DFT results

According to RPBE + transition-state theory with r2SCAN vibrations, the Rh-site vacancy at the Rh/Si-terminated surface of the MnP-type RhSi(101) slab (most stable of the surface-atom displacements tried in the original surface cell) (remark: the same calculation in r2SCAN missed its lab check on pure metals' adatoms; a lower path may exist) has a log10 of the defect diffusion coefficient in cm²/s at 300 °C perpendicular to [010] of -20.6, a log10 of the surface diffusion coefficient for mass transport times layer thickness, δD_s in cm³/s, at 100 °C across [010] for the stoichiometric crystal of -53.8, a log10 of the surface diffusion coefficient for mass transport times layer thickness, δD_s in cm³/s, at 300 °C across [010] for the stoichiometric crystal of -38.0 and a log10 of the surface diffusion coefficient for mass transport times layer thickness, δD_s in cm³/s, at 400 °C across [010] for the stoichiometric crystal of -33.6.
According to PBEsol + transition-state theory with r2SCAN vibrations, a Si self-interstitial (Siᵢ) in TiSi [Pnma] (remark: the same calculation in r2SCAN missed its lab check on diffusion in compounds) has a log10(D_defect,b / cm² s⁻¹) at 300 °C of -15.8.
According to r2SCAN + transition-state theory with r2SCAN vibrations, a missing Si atom (v_Si) in Mo₅Si₃ [I4/mcm] (remark: this method missed its lab check on diffusion in compounds) has a lg D of the migrating defect in the [001] direction (c axis), D in cm² s⁻¹, 300 °C of -11.0.
At the RPBE + transition-state theory with r2SCAN vibrations level, the Ir adatom on IrSi(011) (MnP-type, Si-terminated) (without reconstruction, thermodynamically most stable termination) (remark: the same calculation in r2SCAN missed its lab check on pure metals' adatoms; the perfect crystal would probably distort at 0 K; a lower path may exist; the crystal distorts easily, so it may depend on the cell) shows a log10 of the defect diffusivity along [100] in cm²/s at 300 °C of -15.2.
According to PBEsol + transition-state theory with r2SCAN vibrations, Cu–Al vacancy pair in AlCu₃ [Pmmn] (cell chosen so that a < b) (remark: the same calculation in r2SCAN missed its lab check on diffusion in compounds; its lowest form is 2 × Cu vacancy plus Cu on Al's site; a lower path may exist) has a lg D of the migrating defect in the [001] direction (c axis), D in cm² s⁻¹, 300 °C of -11.8.
At the r2SCAN + transition-state theory with r2SCAN vibrations level, interstitial Al in IrAl [Pm-3m] (remark: this method missed its lab check on diffusion in compounds; a lower path may exist) shows a lg D of the migrating defect, D in cm² s⁻¹, 300 °C of -5.8.
At the PBEsol + transition-state theory with r2SCAN vibrations level, a missing Si atom (v_Si) in Ni₂Si [Pnma] (remark: the same calculation in r2SCAN missed its lab check on diffusion in compounds) shows a log10(D_defect,b / cm² s⁻¹) at 300 °C of -18.8.
At the RPBE + transition-state theory with r2SCAN vibrations level, a missing Au atom (v_Au) in AlAu [P2₁/m] (cell_angle_beta 92) (remark: the same calculation in r2SCAN missed its lab check on diffusion in compounds; a lower path may exist) shows a log10(D_defect,b / cm² s⁻¹) at 300 °C of -8.5.